When the band of the Si-Cl stretch of Cl bonded to Si (one mode per cell) at the reacting site after the step SiH2Cl2(g) → SiH2Cl* + Cl* (at two bonded surface atoms (bare Ge and bare Ge)) on otherwise H-passivated (110) surface of Si (cell area 1.3 nm²) is calculated with DFT-PBEsol (remark: the product may have lower forms), the mean bond distance of the stretching bonds is 2.066 angstrom.
We ran RPBE//rev-vdW-DF2 on H loss from SiH<sub>4</sub>* to form SiH<sub>3</sub>* and H* on the Si-terminated (112) facet of tetragonal-phase MoSi<sub>2</sub> already carrying 16.9 Si adatoms per nm² (surface cell area 1.24 nm²) (remark: the layer has a lower arrangement that the search missed; the surface itself rearranges; counts from the reactant's rearranged layer; it binds differently on the clean surface) and found that its transition-state energy relative to that on the clean surface, both referenced to the gas phase is -0.07 eV.